First-principles data

ordered In0.25Al0.75P [R3m], +1.5% biaxial strain in the (10-10) plane | WC | electron effective mass m*: 0.34 m_0